DFT results

PET-OMat-S (machine-learned potential) predicts that baddeleyite-type TaNO (sheared by +0.75% between the [001] and [010] axes) has an elastic strain energy of 0.205 meV per atom and a shearing stress of 0.825 GPa.
rVV10 gives C22H14N2 (P21/c) (at 2 GPa) a frequency of the lowest Γ-point optical mode (negative values denote imaginary frequencies) of 48.61 1/cm.
evGW@r2SCAN predicts that Li8SnGeO8 (Amm2, no. 38) has an E_onset (α = 10 μm⁻¹) of 7.121 eV, a reflectivity at 589 nm of 5.461 %, a refractive index n (λ = 589 nm) of 1.610, an imaginary refractive index (589 nm) of 0.000, a refractive index n (λ = 193 nm) of 1.828 and an imaginary refractive index (193 nm) of 0.000.
DFT-HSE06 predicts that Sr3Y4O9 (R3, no. 146) has a heat of formation of -3.38 eV/atom.
DFT (LDA) predicts that RuS2 (P42/mnm, no. 136) has an average DOS within approximately ±0.2 eV of the Fermi level of 0.367 states/eV per atom.
MACE-MPA-0 (machine-learned potential) gives Ga3Al2PSb4 (R3m, no. 160) (-3.6% uniaxial deformation along [11-20]) a cell volume per atom of 27.6 Å3/atom.
DFT-HSE06 gives Cd5Hg2Se7 (R3m, no. 160) a theoretical smallest direct gap of 0.802 eV.
r2SCAN+D3(BJ) predicts that N (Cmcm, no. 63) (under an applied pressure of 3 GPa) (remark: doubtful) has an average nearest-neighbor distance of 1.106 angstrom.
DFT-HSE06 gives BaVO3 (Pm-3m, no. 221) a theoretical bandgap energy of 0.00 eV.
DFT-r2SCAN gives AuC2N3 (Cmcm) an average electron effective mass of 0.29 m_0.
DFT-PBEsol predicts that Mg3CdZnSeTe4 (Cm, no. 8) has a theoretical density of 4.511 g cm⁻³, an average nearest-neighbor distance of 2.661 angstrom, a lattice parameter a of 23.28 angstrom, a lattice parameter b of 4.424 angstrom, a c of 6.231 angstrom and a cell angle beta (conventional cell) of 105.5 deg.
DFT-PBEsol predicts that TiNb (Pmmn, no. 59) has a theoretical density of 6.885 g cm⁻³, an average nearest-neighbor distance of 2.737 angstrom, a lattice parameter a of 3.276 angstrom, a lattice parameter b of 4.646 angstrom, a c of 8.922 angstrom and an avg. 1NN shell distance (Nb site) of 2.917 angstrom.